Formula  Space group  Case  Theory  Remark  Result
alpha-quartz silica  P3221, #154  Al_Si-As_Si, charge 0, C1 symmetry, local vibrational mode: the only one, mostly of atoms other than the defect's Al, in a phonon gap  HSE06 at r2SCAN's lattice  its lab check passed, but had no case like this  harmonic wavenumber 1004 cm-1
β-silicon nitride  P63/m, #176  C_Si-Mg_Si, charge -1, C1 symmetry, local vibrational mode: the 3rd highest of 3 found about its light atoms, mostly of atoms other than the defect's C, in a phonon gap  r2SCAN  its lab check passed, but had no case like this; further local modes may be missing; may lie within the host's longitudinal optical band  harmonic wavenumber 778 cm-1; harmonic wavenumber (¹³C in place of ¹²C at the defect's C) 777 cm-1
diamond cubic silicon  Fd-3m, #227  Pt_Si-C_i, charge +1, Cs symmetry, local vibrational mode: the highest of 2  PBEsol at r2SCAN's lattice  -  harmonic wavenumber (64-site cell, one k-point) 982 cm-1
hydroxyl-covered (0001) face of alpha-Al2O3 with 15.3 bridged OH groups/nm²  -  band of the O-H stretch of hydrogen-bonded OH bonded to two Al and Hf (2 modes per cell) at the reacting site before the step O-HfCl3* + H2O → O-HfCl2(OH)* + HCl (earlier: HfCl4 binds at O-H and loses Cl as HCl), computational cell 1.4 nm² in area  PBEsol  such values missed their lab check in r2SCAN+rVV10  harmonic wavenumber (intensity-weighted mean) 3170 cm-1